According to DFT (LDA), BaMgIn3Ga [No. 156] (remark: doubtful: it includes the strain energy of another functional's geometry) has an energy relative to the composition-weighted average of BaMgGa4 and BaMgIn4 in their P6/mmm forms of 20.73 meV atom⁻¹.